First-principles data

| crystal | symmetry | theory | remark | result |
|---|---|---|---|---|
| In3ScO4Cl2Br2 | Fmm2 | HSE06+D3(BJ) | doubtful | hole mass (harmonic mean over directions) 1.265 m_e |
| LuTeF | R-3m | r²SCAN | - | hole mass (harmonic mean over directions) 0.284 m_e |
| Zn2Hg3Te5 | Imm2 | r2SCAN+D4 | doubtful: the gap is so narrow that the bands may be inverted | hole mass (harmonic mean over directions) 0.072 m_e |
| BaSrScNbO6 | Cm | r²SCAN | doubtful | hole mass (harmonic mean over directions) 1.819 m_e |
| LuY3O6 | P3m1 | r²SCAN | - | hole mass (harmonic mean over directions) 1.009 m_e |
| SrBaSe2O6 | R-3 | PBEsol | - | hole mass (harmonic mean over directions) 2.238 m_e; shear modulus (Hill average) 20.85 GPa; Young's modulus (Hill average) 54.83 GPa; elastic constant C11 103.3 GPa; elastic constant C12 48.37 GPa |
| Sc2Ca3O6 | I4/mmm | r²SCAN | - | hole mass (harmonic mean over directions) 1.245 m_e |
| HgCd2Mg3Te6 | P3m1 | PBEsol | - | hole mass (harmonic mean over directions) 0.210 m_e; shear modulus (Hill average) 12.26 GPa; Young's modulus (Hill average) 33.27 GPa; elastic constant C11 56.75 GPa; elastic constant C12 33.06 GPa |
| Si3Ge2Sn | I-4m2 | OFR2 | doubtful: the gap is so narrow that the bands may be inverted | hole mass (harmonic mean over directions) 0.142 m_e |
| Pb2CsFrF6 | Fm-3m | r2SCAN+rVV10 | - | hole mass (harmonic mean over directions) 0.348 m_e |
| Rb2CsI3 | P-3m1 | r²SCAN | - | hole mass (harmonic mean over directions) 1.264 m_e |
| AlHg2CuTeS3 | P1 | BEEF-vdW | doubtful: the gap is so narrow that the bands may be inverted | hole mass (harmonic mean over directions) 0.400 m_e |
| KNaTe | F-43m | PBEsol | doubtful | hole mass (harmonic mean over directions) 3.213 m_e |
| YLiTe2 | P-3m1 | PBEsol | - | hole mass (harmonic mean over directions) 0.301 m_e; shear modulus (Hill average) 24.76 GPa; Young's modulus (Hill average) 60.08 GPa; elastic constant C11 73.75 GPa; elastic constant C12 24.07 GPa |
| BiHgOSe | C2 | r²SCAN | - | hole mass (harmonic mean over directions) 0.854 m_e |
| CoIrSb2Te2 | P21 | LDA+U | doubtful: the gap is so narrow that the bands may be inverted | hole mass (harmonic mean over directions) 0.231 m_e |